Computed values

We ran PBEsol ΔSCF on HSE06 geometries on an O atom (bonded to 3 Hf at 1.97 to 2.09 Å; 3.8 Å from the defect's centre; 3.2 Å into the amorphous HfO2 from the other interface) at an O vacancy (charge +1; spin moment 1 μB; 5.5 Å into the amorphous HfO2 from the interface) in a stack of amorphous HfO2 on amorphous SiO2 (remark: atoms' shifts narrowly missed their lab check; one small model of the interface) and found that its initial-state part of the O 1s shift (relative to the mean line inside the amorphous HfO2 without the defect) is -0.07 eV and its final-state (screening) part of the O 1s shift (relative to the mean line inside the amorphous HfO2 without the defect) is 0.03 eV.
When an O atom (bonded to Ru, and to Zn of the surface) of intact adsorbed RuO4 on wurtzite ZnO(10$\bar{1}$0) fluorinated to 11.9 F/nm² (surface coverage 0.75 nm⁻²) is calculated with r2SCAN ΔSCF on r2SCAN+rVV10 geometries (remark: its lab check passed, but had no case like this; the surface is metastable, as it has a lower form), the initial-state part of the O 1s shift (relative to the substrate's own line) is 1.77 eV.
We ran PBEsol ΔSCF on HSE06 geometries on an O atom (bonded to 1 H at 0.97 Å and 3 In at 2.11 to 2.35 Å; bonded to the added H; 2.3 Å into the amorphous In2O3 from the interface) at an O vacancy with added NH (charge +5; spin moment 1 μB; 1.3 Å into the amorphous In2O3 from the interface) in a stack of amorphous In$_2$O$_3$ with an amorphous HfO$_2$ overlayer (remark: atoms' shifts narrowly missed their lab check; one small model of the interface; includes a wider rearrangement of the stack; atoms move off their sites; the passivant doesn't stay bonded at the defect) and found that its initial-state part of the O 1s shift (relative to the mean line inside the amorphous In2O3 without the defect) is 1.37 eV and its final-state (screening) part of the O 1s shift (relative to the mean line inside the amorphous In2O3 without the defect) is 0.83 eV.
When an O atom (in CrHO3; bonded to H and Cr; accepting an H bond from O, donating an H bond to O) of the adsorbed product of the step O-CrO2Cl* + H2O → O-CrO2(OH)* + HCl (earlier: CrO2Cl2 binds at O-H and loses Cl as HCl) on OH-terminated α-cristobalite SiO$_2$(101) bearing 4.9 single Si–OH groups per square nanometer (surface coverage 0.61 nm⁻²) is calculated with r2SCAN ΔSCF on r2SCAN+rVV10 geometries (remark: not checked against measurements; the product may have lower forms), the initial-state part of the O 1s shift (relative to O bonded to Cr in gaseous CrO2Cl2) is -1.00 eV.
We ran r2SCAN ΔSCF on r2SCAN+rVV10 geometries on an O atom (in C4FeO4; bonded to C; one of 4 alike) of the adsorbed product of the step Fe(CO)5 → Fe(CO)4* + CO on β-Si$_3$N$_4$(0001) slab terminated by 6.0 NH$_2$ and 6.0 NH per square nanometer of surface (surface coverage 0.67 nm⁻²) (remark: not checked against measurements; the product may have lower forms) and found that its initial-state part of the O 1s shift (relative to O bonded to C in gaseous Fe(CO)5, a mean over 5 such atoms) is -1.82 eV.
We ran r2SCAN ΔSCF on r2SCAN+rVV10 geometries on a surface O atom (bonded to H and 2 La, and to Al of the adsorbate; donating an H bond to O; 0.1 Å above the adsorbate-free surface's top heavy atom) beside the adsorbed product of the step O-H* + AlMe2(OiPr) → O-AlMe(OiPr)* + CH4 on hydroxylated hexagonal La2O3(0001), with 10.0 OH per nm² (coverage 0.83 per nm²) (remark: its lab check passed, but had no case like this; one of several forms of this termination; the surface is metastable, as it has a lower form; the substrate's O line converged slowly; the product may have lower forms) and found that its initial-state part of the O 1s shift (relative to the substrate's own line) is 1.58 eV.
We ran r2SCAN ΔSCF on r2SCAN+rVV10 geometries on an O atom (in C2CoO2; bonded to C; one of 2 alike) of the adsorbed product of the step O-H* + CoCp(CO)2 → O-Co(CO)2* + CpH on α-Al$_2$O$_3$ (0001) (hydroxylated, bridging OH: 15.3 nm⁻²) (surface coverage 0.73 nm⁻²) (remark: not checked against measurements; the product may have lower forms) and found that its initial-state part of the O 1s shift (relative to O bonded to C in gaseous CoCp(CO)2) is -0.52 eV.
We ran r2SCAN ΔSCF on V$_{Zr}$–H$_{i}$ in zircon-type ZrSiO$_4$ (charge -1, atom: O with 1 O at 1.49 Å, 1 Si at 1.71 Å and 1 Zr at 2.39 Å, 2.3 Å from the defect) (remark: such values missed their lab check) and found that its initial-state part of the O 1s shift (relative to the perfect crystal) is 2.28 eV.
We ran r2SCAN ΔSCF on r2SCAN+rVV10 geometries on an O atom (bonded to C and Si, and to Cu of the surface; one of 2 alike) of intact adsorbed SiMe2(OMe)2 on adsorbate-free Cu(111) (surface coverage 1.14 nm⁻²) (remark: not checked against measurements) and found that its initial-state part of the O 1s shift (relative to O bonded to C and Si in gaseous SiMe2(OMe)2, after adding the adsorbate-free surface's work function) is 2.23 eV.
When an O atom (bonded to Ru; one of 2 alike) of intact adsorbed RuO4 on hydroxylated monoclinic HfO2(-111), with 2.3 terminal OH, 2.3 bridging OH and 2.3 H2O per nm² (coverage 0.76 per nm²) is calculated with r2SCAN ΔSCF on r2SCAN+rVV10 geometries (remark: its lab check passed, but had no case like this; a bond of the surface opens), the initial-state part of the O 1s shift (relative to the substrate's own line) is 2.55 eV.
We ran r2SCAN ΔSCF on r2SCAN+rVV10 geometries on an O atom (bonded to H and O) of intact adsorbed H2O2 on clean p(2×2)-reconstructed Si$_{0.5}$Ge$_{0.5}$(100) surface with asymmetric dimers (surface coverage 0.82 nm⁻²) (remark: not checked against measurements; one random arrangement of the alloy; at best metastable, as a reacted form is lower) and found that its initial-state part of the O 1s shift (relative to O bonded to H and O in gaseous H2O2) is 1.47 eV.